DFT results

PBEsol gives Sc at the Ag position in rhombohedral AgInSe2 (R-3m) (25% Sc) a unit-cell edge length a of 3.967 angstrom, a unit-cell parameter c of 19.51 angstrom, an average distance from the impurity site to the 6 nearest atoms of 2.723 angstrom and a volume change per atom of 2.344 %.

PBEsol+D3(BJ) predicts that a (010) slab of orthorhombic ordered Cd0.5Hg0.5S (Pmc21) (21.5 Å film) (remark: doubtful: it includes the strain energy of another functional's geometry) has an E_surf of 0.5 J/m^2.

r2SCAN predicts that tetragonal La5CSe4 (I4) has a density of states within about 0.4 eV of the Fermi energy of 0.460 states/eV per atom.

MACE-MPA-0 (machine-learned potential) gives Cr2Pd2C (R-3m) a lowest optical phonon frequency at Γ (imaginary shown as negative) of 60.64 cm^-1.

r2SCAN gives a (100) slab of tetragonal Mg4PdAl (I422) (13.4 Å film) an E_surf of 1.0 J/m^2.

r2SCAN predicts that Se at the Sb position in cubic AuSnSb (P213) (1 in 8) has a density of states within about 0.4 eV of the Fermi energy of 0.346 states/eV per atom.

MACE-MPA-0 (machine-learned potential) predicts that cubic HfRhCuZn (F-43m) (remark: without LO-TO splitting) has a highest optical phonon frequency at Γ of 160 cm^-1.

r²SCAN-L gives monoclinic BeZn4Te5 (Cm) an optical transition energy (median) of 4.716 eV.

PBEsol gives a neutral Ba vacancy defect in hexagonal Ba2PdCuP2 (P-6m2) (24-atom cell, from the pure elements) a defect formation energy of 4.0 eV.

HSE06 predicts that a (001) slab of tetragonal CsO4Br (I41/amd) (11.1 Å film) has a calculated direct band gap of 5.962 eV.

PBEsol gives a (001) slab of orthorhombic TlI3 (Pnma) (9.6 Å film) an E_surf of 0.1 J/m^2.

r2SCAN gives Cr at the Co position in Heusler FeCo2Ge (1 in 16) (remark: doubtful) a unit-cell edge length a of 5.711 angstrom, an average distance from the impurity site to the 8 nearest atoms of 2.485 angstrom and a volume change per atom of 0.397 %.